DFT results

Compound & Space group & Case & Functional & Remark & E$_{f}$ [eV] & measured \\
\hline
Hf2S & P63/mmc & neutral Hf vacancy, 24-atom cell, Hf-rich & PBEsol & - & 3.14 & - \\
ordered Mg$_{0.5}$Zn$_{0.5}$O & P3m1, No. 156 & neutral O vacancy (VO) (next to 1 Mg and 3 Zn), relative to the pure elements, supercell of 32 atoms & r2SCAN & - & 4.78 & - \\
ZrMoS$_{4}$ & P$\bar{6}$m2, No. 187 & neutral Zr-on-Mo antisite defect (ZrMo), relative to the pure elements, supercell of 24 atoms & PBE+D3(BJ) & - & -1.29 & - \\
BiSb$_{3}$SeTe$_{5}$ & Cm, No. 8 & neutral Te-on-Sb antisite defect (TeSb) (site 1 of 3), relative to the pure elements, supercell of 30 atoms & r²SCAN+rVV10 & doubtful & 1.08 & - \\
ordered Sn$_{0.5}$Si$_{0.125}$Ge$_{0.375}$ & Pm, No. 6 & neutral Sn vacancy (VSn) (site 1 of 4), relative to the pure elements, supercell of 32 atoms & PET-OMAD-S (machine-learned potential) & - & 2.14 & - \\
WMoAl10 & P312 & neutral Al vacancy (site 5 of 5), 36-atom cell, from the pure elements & LDA & doubtful: it includes the strain energy of another functional's geometry & 2.21 & - \\
SnSi4C5 & I-4m2 & neutral Si-on-C antisite (site 2 of 3), 50-atom cell, from the pure elements & PBE & doubtful: it includes the strain energy of another functional's geometry & 3.48 & - \\
tetragonal SiS$_{2}$ & - & neutral S vacancy (VS), 24-atom cell, Si-rich growth conditions & PET-MAD-S 1.6 (machine-learned potential) & - & 1.33 & - \\
diamond (C) & - & neutral single vacancy (VC), relative to the pure elements, supercell of 54 atoms & r2SCAN & doubtful: it includes the strain energy of another functional's geometry & 6.42 & C (graphite, P63/mmc): vacancy formation energy = 7 eV \\
LiYCu4 & F-43m & neutral Cu vacancy, 24-atom cell, from the pure elements & LDA & doubtful: it includes the strain energy of another functional's geometry & 1.51 & - \\
Cd4ZnSe4Te & Cm & neutral Cd vacancy (site 1 of 4), 30-atom cell, from the pure elements & LDA & doubtful: it includes the strain energy of another functional's geometry & 2.67 & - \\
ordered Sn$_{0.6}$Si$_{0.4}$ & R$\bar{3}$m, No. 166 & neutral Si vacancy (VSi) (next to 4 Sn), 30-atom cell, Sn-rich growth conditions & PBE & - & 0.75 & - \\
Li8CeO6 & R-3 & neutral Li vacancy (3-fold site), 30-atom cell, from the pure elements & SevenNet-0+D3(BJ) (machine-learned potential) & - & 3.58 & - \\
TiNbO$_{4}$ & I$\bar{4}$m2, No. 119 & neutral Ti vacancy (VTi), relative to the pure elements, supercell of 30 atoms & MACE-MPA-0 (machine-learned potential) & - & 2.83 & - \\
rutile SnO2 & P42/mnm & neutral Sn vacancy, 24-atom cell, Sn-rich & PBE & - & 11.58 & - \\
WCrSi$_{4}$ & C2/m, No. 12 & neutral Cr vacancy (VCr), relative to the pure elements, supercell of 36 atoms & r2SCAN & doubtful: it includes the strain energy of another functional's geometry & 3.15 & - \\